Simulation summary

Crystal & Space group & System & Functional & Surface relaxation Δz of the outer Hg atoms (relative to the slab center, outward positive) [Å] \\
\hline
mercury (Hg) & No. 191 & (0001) surface plane, a half-occupied layer of Hg termination above 2 Hg & DFT-r2SCAN & -0.06 \\